{"formula": "Mg4Ru2O9", "sg": "P-3c1", "xc": "DFT (r2SCAN)", "net magnetic moment μ [μ_B/atom]": 0.00}
{"formula": "tetragonal Co4Mn2SiAs", "sg": "P4/mmm", "xc": "DFT (r2SCAN)", "net magnetic moment μ [μ_B/atom]": 1.38}
{"formula": "Zr3Cu5", "sg": "Cmcm", "xc": "DFT (r2SCAN)", "net magnetic moment μ [μ_B/atom]": 0.00}
{"formula": "cubic In4Pt", "sg": "Im-3m", "xc": "DFT (r2SCAN)", "net magnetic moment μ [μ_B/atom]": 0.00}